LaFeAl3 (space group Pm-3m, no. 221) by DFT-PBEsol -> highest zone-centre vibration of the computed cell 477.8 cm⁻¹, Poisson's ratio (Hill average) 0.204, longitudinal speed of sound in a polycrystal 6.169 km/s, transverse speed of sound in a polycrystal 3.761 km/s, elastic Debye temperature 465.9 K
HfZrAl (space group Amm2, no. 38), (1,1) superlattice by PET-MAD-S 1.6 (machine-learned potential) -> highest zone-centre vibration of the computed cell 288.8 cm⁻¹
Fe6AlCd (space group Pm-3, no. 200), (1,1) superlattice by MACE-MPA-0 (machine-learned potential) -> highest zone-centre vibration of the computed cell 307.7 cm⁻¹
PbSn2S2Te (space group Cmc2_1, no. 36) by PET-MAD-S 1.6 (machine-learned potential) -> highest zone-centre vibration of the computed cell 237.8 cm⁻¹
NdReGe (space group P4/nmm, no. 129) by PET-OMat-S (machine-learned potential) -> highest zone-centre vibration of the computed cell 219.6 cm⁻¹
ordered Cs0.5Rb1.5PtSb2 (space group Amm2, no. 38) by PET-OMat-S (machine-learned potential) -> highest zone-centre vibration of the computed cell 208.7 cm⁻¹
La2Ir3NiAs4 (space group P-4m2, no. 115) by MACE-MPA-0 (machine-learned potential) -> highest zone-centre vibration of the computed cell 196.1 cm⁻¹
KCl by DFT-r2SCAN -> highest zone-centre vibration of the computed cell 144.9 cm⁻¹
RbKAuP (space group Ama2, no. 40) by PET-OMat-S (machine-learned potential) -> highest zone-centre vibration of the computed cell 291.0 cm⁻¹
Sn2Ge2SPoTe2 (space group Fmm2), 1 + 1 superlattice by PET-MAD-S 1.6 (machine-learned potential) -> highest zone-centre vibration of the computed cell 254.9 cm⁻¹
Rb4CuAgP2 (space group C2/m, no. 12), (1,1) superlattice by PET-OMAD-S (machine-learned potential) -> highest zone-centre vibration of the computed cell 327.1 cm⁻¹
PdCuTe2Se2 (space group P2/m, no. 10), (1,1) superlattice by SevenNet-0 (machine-learned potential) -> highest zone-centre vibration of the computed cell 163.3 cm⁻¹
NiGe2 (space group Fm-3m, no. 225) by DFT-HSE06 -> highest zone-centre vibration of the computed cell 207.9 cm⁻¹, Poisson's ratio (Hill average) 0.364, longitudinal speed of sound in a polycrystal 4.778 km/s, transverse speed of sound in a polycrystal 2.206 km/s, elastic Debye temperature 298.2 K
ordered Ba0.5Sr0.5CdSb2 (space group P4mm, no. 99), (1,1) superlattice by DFT-PBEsol -> highest zone-centre vibration of the computed cell 156.0 cm⁻¹
AuInGeS4 (space group I-4, no. 82) by SevenNet-l3i5 (machine-learned potential) -> highest zone-centre vibration of the computed cell 343.9 cm⁻¹
CaPt2Sb2 (space group P4/nmm, no. 129) by PET-MAD-S 1.6 (machine-learned potential) -> highest zone-centre vibration of the computed cell 199.8 cm⁻¹
TiSiO4 (space group I4_1md, no. 109) by PET-OMat-S (machine-learned potential) -> highest zone-centre vibration of the computed cell 847.6 cm⁻¹
Sn4SPoTe2 (space group Fmm2, no. 42) by PET-MAD-S 1.6 (machine-learned potential) -> highest zone-centre vibration of the computed cell 210.5 cm⁻¹
GeSSe (space group C2/m) by PET-OMat-S+D3(BJ) (machine-learned potential) -> highest zone-centre vibration of the computed cell 414.7 cm⁻¹
UCo2Pt2Sn (space group Imm2, no. 44), (1,1) superlattice by PET-OMat-S (machine-learned potential) -> highest zone-centre vibration of the computed cell 275.6 cm⁻¹
Cs2CAs2 (space group C2/m) by DFT-PBEsol -> highest zone-centre vibration of the computed cell 1107 cm⁻¹
HfNiAuSi2 (space group I-4m2) by DFT-PBEsol -> highest zone-centre vibration of the computed cell 552.3 cm⁻¹
CaCl2 (space group P4_2/mnm, no. 136) by DFT-PBEsol -> highest zone-centre vibration of the computed cell 249.0 cm⁻¹
Sn2Pb2SSeTe2 (space group R3m), 2 + 2 superlattice by PET-MAD-S 1.6 (machine-learned potential) -> highest zone-centre vibration of the computed cell 193.3 cm⁻¹